Computed values

Compound	Space group	System	Method	Remark	Result
Mo2ReC3	P-62m	-	r²SCAN	-	B0 391 GPa
CuHf2O5	P-1, No. 2	-	r²SCAN	-	average volume per atom 12.6 Å3/atom
SrBC2	P21/c, No. 14	-	r²SCAN+rVV10, harmonic	-	min ω_opt(Γ) (r2SCAN, < 0 if imaginary) 90 cm⁻¹; highest zone-centre mode frequency from r²SCAN, neglecting LO–TO splitting 1884 cm⁻¹; minimum r2SCAN phonon frequency at cell-doubling zone-boundary points (negative if imaginary) 27 cm⁻¹; wavenumber of the largest imaginary mode at the r²SCAN level (written as negative, 0 if absent) 0 cm⁻¹; maximum phonon frequency (r2SCAN) 1884 cm⁻¹; mode-averaged phonon frequency ω_avg from the r2SCAN meta-GGA 520 cm⁻¹
Ni2Sc2Te5	P-1, No. 2	-	r²SCAN+rVV10	the magnetic order is undecided	magnetic moment per atom 0.00 Bohr magnetons per atom
PbAlF7	P21, No. 4	-	r²SCAN	-	modulus of rigidity 50 GPa; E-modulus 116 GPa
CsRaLaMoO6	F-43m, No. 216	-	HSE	-	calculated energy gap 3.27 eV
NaBa3Sr6Gd3PtTe12	P1	-	r²SCAN	-	calculated energy gap 0.26 eV
MnCoB	Fmmm	(100) surface	r²SCAN	-	vacuum work function 4.98 eV